Computed values

## K$_3$Tl$_3$CaBr$_8$ (No. 166)
r²SCAN+rVV10 shifted to the HSE06 gap results
ordinary refractive index at 589 nm: 1.85
n$_c$(589 nm): 1.89

## CaYAgTeSe$_2$ (No. 63)
r²SCAN+rVV10 shifted to the HSE06 gap results
real part of the refractive index for E ∥ a at 589 nm: 2.94
real part of the refractive index for E ∥ b at 589 nm: 2.99
n$_c$(589 nm): 2.98

## CsYP2Se7 (C2)
r²SCAN+rVV10 shifted to the HSE06 gap results
n$_c$(589 nm): 2.53
real part of the refractive index for E ∥ b at 589 nm: 2.57
index of refraction for 589 nm light polarized perpendicular to the bc-plane: 2.68

## LuBi$_2$O$_4$Cl (No. 123)
r²SCAN shifted to the HSE06 gap results
ordinary refractive index at 589 nm: 2.33
n$_c$(589 nm): 2.27

## CrO(PO4) (Pnma)
r²SCAN+U shifted to the HSE06 gap results
real part of the refractive index for E ∥ a at 589 nm: 2.12
real part of the refractive index for E ∥ b at 589 nm: 2.05
n$_c$(589 nm): 1.97

## K2Bi2O5 (P1)
r²SCAN shifted to the HSE06 gap results
index of refraction at 589 nm almost perpendicular to the ab-plane: 1.91
RI at 589 nm (vibration direction 16° from b): 2.03
refractive index n at 42° from [100] (λ = 589 nm): 2.04

## CsLaHgTe$_3$ (No. 63)
r²SCAN+rVV10 shifted to the HSE06 gap results
real part of the refractive index for E ∥ a at 589 nm: 3.07
real part of the refractive index for E ∥ b at 589 nm: 2.91
n$_c$(589 nm): 3.21

## α-K$_2$Te$_2$
r²SCAN+rVV10 shifted to the HSE06 gap results
ordinary refractive index at 589 nm: 1.93
n$_c$(589 nm): 3.13

## Ba$_6$Bi$_3$Sb (No. 14)
r²SCAN+rVV10 shifted to the HSE06 gap results
real part of the refractive index for E ∥ b at 589 nm: 3.58
refractive index n at 7° from [100] (λ = 589 nm): 3.60
index of refraction at 589 nm almost perpendicular to the ab-plane: 3.95

## T′-Sm2CuO4 (I4/mmm)
r²SCAN shifted to the HSE06 gap results
ordinary refractive index at 589 nm: 2.59
n$_c$(589 nm): 1.97

## Ag2HfF6 (P-62m)
r²SCAN shifted to the HSE06 gap results
ordinary refractive index at 589 nm: 1.71
n$_c$(589 nm): 1.72

## Na$_4$BeP$_2$ (No. 166)
r²SCAN shifted to the HSE06 gap results
ordinary refractive index at 589 nm: 2.36
n$_c$(589 nm): 2.85

## Sb2Se3 (P21/m)
r²SCAN+rVV10 shifted to the HSE06 gap results
real part of the refractive index for E ∥ b at 589 nm: 4.91
refractive index n at 5° from [100] (λ = 589 nm): 3.79
index of refraction at 589 nm almost perpendicular to the ab-plane: 5.21
measured: Sb2Se3 (Pnma): refractive index 4.05 (at 1550 nm, crystalline state, ellipsometry)

## Li$_2$Cd$_3$Br$_8$ (No. 12)
r²SCAN+rVV10 shifted to the HSE06 gap results
refractive index n at 31° from [100] (λ = 589 nm): 1.95
real part of the refractive index for E ∥ b at 589 nm: 1.96
refractive index at 589 nm at 10° to the c axis: 1.97

## La$_2$Sb$_2$O$_7$ (No. 1)
r²SCAN shifted to the HSE06 gap results
RI at 589 nm (vibration direction 31° from b): 2.07
refractive index at 589 nm at 26° to the c axis: 2.11
refractive index n at 29° from [100] (λ = 589 nm): 2.12

## Ba5Bi2OTe (P4/mmm)
r²SCAN shifted to the HSE06 gap + spin-orbit coupling results
ordinary refractive index at 589 nm: 2.90
n$_c$(589 nm): 3.04

## Ca$_3$CeNp$_2$N$_6$ (No. 12)
r²SCAN shifted to the HSE06 gap results
refractive index at 589 nm at 36° to the c axis: 2.65
refractive index n at 24° from [100] (λ = 589 nm): 2.56
real part of the refractive index for E ∥ b at 589 nm: 2.82

## PuTi2O6 (C2/m)
r²SCAN shifted to the HSE06 gap results
refractive index n at 14° from [100] (λ = 589 nm): 2.25
refractive index at 589 nm at 43° to the c axis: 2.26
real part of the refractive index for E ∥ b at 589 nm: 2.29

## ScCrN2 (R-3m)
r²SCAN shifted to the HSE06 gap results
ordinary refractive index at 589 nm: 3.55
n$_c$(589 nm): 3.47

## TlAcTe$_2$ (No. 166)
r²SCAN+rVV10 shifted to the HSE06 gap results
ordinary refractive index at 589 nm: 3.21
n$_c$(589 nm): 3.16

## KRu(PO$_4$)$_2$ (No. 2)
r²SCAN shifted to the HSE06 gap results
index of refraction at 589 nm almost perpendicular to the ab-plane: 2.27
RI at 589 nm (vibration direction 19° from b): 2.53
refractive index n at 42° from [100] (λ = 589 nm): 2.81

## K$_3$(O$_2$)$_2$Cl (No. 71)
r²SCAN shifted to the HSE06 gap results
real part of the refractive index for E ∥ a at 589 nm: 1.58
real part of the refractive index for E ∥ b at 589 nm: 1.74
n$_c$(589 nm): 1.95

## YBiS$_3$ (No. 11)
r²SCAN+rVV10 shifted to the HSE06 gap results
refractive index at 589 nm at 13° to the c axis: 2.77
refractive index n at 12° from [100] (λ = 589 nm): 3.07
real part of the refractive index for E ∥ b at 589 nm: 3.08

## C$_5$H$_5$N$_3$O (No. 14)
r²SCAN+rVV10 shifted to the HSE06 gap results
refractive index n at 22° from [100] (λ = 589 nm): 1.58
real part of the refractive index for E ∥ b at 589 nm: 1.86
refractive index at 589 nm at 34° to the c axis: 1.91

## LiTl$_2$CuTe$_2$ (No. 72)
r²SCAN+rVV10 shifted to the HSE06 gap results
real part of the refractive index for E ∥ a at 589 nm: 4.38
real part of the refractive index for E ∥ b at 589 nm: 4.13
n$_c$(589 nm): 4.65

## SbBO3 (P-1)
r²SCAN+rVV10 shifted to the HSE06 gap results
refractive index n at 35° from [100] (λ = 589 nm): 1.91
refractive index at 589 nm at 41° to the c axis: 2.02
RI at 589 nm (vibration direction 41° from b): 2.09

## C$_{20}$H$_{17}$N$_3$ (No. 4)
r²SCAN+rVV10 shifted to the HSE06 gap results
real part of the refractive index for E ∥ b at 589 nm: 1.64
refractive index n at 27° from [100] (λ = 589 nm): 2.25
refractive index at 589 nm at 29° to the c axis: 2.91

## Rb$_2$Na$_2$SiO$_4$ (No. 61)
r²SCAN shifted to the HSE06 gap results
real part of the refractive index for E ∥ a at 589 nm: 1.59
real part of the refractive index for E ∥ b at 589 nm: 1.60
n$_c$(589 nm): 1.60

## C5H8N4OS (P21/c)
r²SCAN+rVV10 shifted to the HSE06 gap results
refractive index at 589 nm at 39° to the c axis: 1.64
real part of the refractive index for E ∥ b at 589 nm: 1.85
refractive index n at 40° from [100] (λ = 589 nm): 1.90

## K$_3$CaMg$_2$H$_9$ (No. 164)
r²SCAN shifted to the HSE06 gap results
ordinary refractive index at 589 nm: 1.78
n$_c$(589 nm): 1.77

## ZnCN2 (I-42d)
r²SCAN shifted to the HSE06 gap results
ordinary refractive index at 589 nm: 1.73
n$_c$(589 nm): 2.23

## C17H23NO4 (P1)
r²SCAN+rVV10 shifted to the HSE06 gap results
refractive index n at 57° from [100] (λ = 589 nm): 1.61
RI at 589 nm (vibration direction 25° from b): 1.72
refractive index n at 41° from [100] (λ = 589 nm): 1.74